Calculated properties

Compound, Case, Theory, Remark, Enthalpy relative to the separated reactants at 298 K [kJ/mol]
product complex of the gas-phase protolysis Mo(CH2CHCH2)Cp(CO)2 + HI → Mo(CH2CHCH2)I(CO)2 + CpH, spin multiplicity 1, PW6B95-D3(BJ)//ωB97X-D3(BJ), not checked against measurements, 9.1
intermediate of the gas-phase ligand exchange Rh(acac)(cod) + AlH3 → RhH(cod) + AlH2(acac), "singlet, with both the old and the new bonds; acac: acetylacetonate, cod: 1,5-cyclooctadiene", PW6B95-D3(BJ)//ωB97X-D3(BJ), not checked against measurements, -150.6
reactant complex of the gas-phase reaction HfI4 + Si(OH)3(Si(OH)3) → Hf(Si(OH)3)I3 + SiI(OH)3, "singlet; second reactant: a molecular model of an oxygen vacancy, which is an Si-Si bond; surface modeled: silica", ωB97M-V//ωB97X-D3(BJ), not checked against measurements, -133.5
the reactant complex of the gas-phase abstraction IrCl3 + CH3 → IrCl2 + CH3Cl, quartet, PBE0-D3(BJ)//ωB97X-D3(BJ), not checked against measurements; strong spin-orbit coupling is left out, -183.1
reactant complex (RC) for the insertion reaction MoCl5 + SiH2 → Mo(SiH2Cl)Cl4 in the gas phase, spin multiplicity 2, r²SCAN-D4//ωB97X-D3(BJ), not checked against measurements, -144.6
exit-channel complex of the gas-phase TaCl5 + Al(CH3)3 → Ta(CH3)Cl4 + Al(CH3)2Cl ligand exchange, spin multiplicity 1, r²SCAN-D4//ωB97X-D3(BJ), not checked against measurements, -113.3
the reactant complex of the gas-phase abstraction Mo(PhEt)2 + OH → Mo(cyclo[C(CHCH3)CHCHCHCHCH])(PhEt) + H2O, doublet; PhEt: ethylbenzene, ωB97M-V//ωB97X-D3(BJ), not checked against measurements, -113.8
exit-channel complex of the gas-phase Rh(CH2CHCH2)3 + SiH(CH3)3 → RhH(CH2CHCH2)2 + Si(CH2CHCH2)(CH3)3 ligand exchange, spin multiplicity 1, PW6B95-D3(BJ)//ωB97X-D3(BJ), not checked against measurements, -17.3
reactant-complex minimum on the gas-phase potential energy surface for MoOF4 + SiH(OSiH3)3 → Mo(Si(OSiH3)3)(OH)F4, singlet; second reactant: a molecular model of a hydride; surface modeled: silica, PBE0-D3(BJ)//ωB97X-D3(BJ), not checked against measurements, -50.9
product complex of the gas-phase reaction Hf(CH3)2Cp2 + SiH(OSiH3)3 → Hf(Si(OSiH3)3)(CH3)2Cp + CpH, singlet; second reactant: a molecular model of a hydride; surface modeled: silica, r²SCAN-D4//ωB97X-D3(BJ), not checked against measurements, 184.6
initial complex of Ta(CH3)3Cl2 with BH3 on the gas-phase ligand-exchange pathway to TaH(CH3)2Cl2 + BH2CH3, spin multiplicity 1, PBE0-D3(BJ)//ωB97X-D3(BJ), not checked against measurements, -70.2
initial complex of IrF6 with AlCl3 on the gas-phase ligand-exchange pathway to IrClF5 + AlCl2F, multiplicity = 4, ωB97M-V//ωB97X-D3(BJ), not checked against measurements; strong spin-orbit coupling is left out, -126.9
exit-channel complex of the gas-phase SiHCl3 + AlH3 → SiH2Cl2 + AlH2Cl ligand exchange, spin multiplicity 1, PBE0-D3(BJ)//ωB97X-D3(BJ), not checked against measurements, -104.6
the product complex of the gas-phase abstraction MoCl5 + CH3 → MoCl4 + CH3Cl, triplet, PW6B95-D3(BJ)//ωB97X-D3(BJ), not checked against measurements, -206.1
MoOCl4···cyclo[OSiH2OSiH2OSiH2] reactant complex leading to MoO(OSiH2OSiH2OSiH2Cl)Cl3 in the gas phase, singlet; second reactant: a molecular model of a siloxane ring of three Si; surface modeled: silica, PBE0-D3(BJ)//ωB97X-D3(BJ), not checked against measurements, -37.2
pre-reaction adduct in the vapor-phase ligand substitution MoF6 + SiH3N(CH3)2 → Mo(N(CH3)2)F5 + SiH3F, spin multiplicity 1, ωB97M-V//ωB97X-D3(BJ), not checked against measurements, -40.0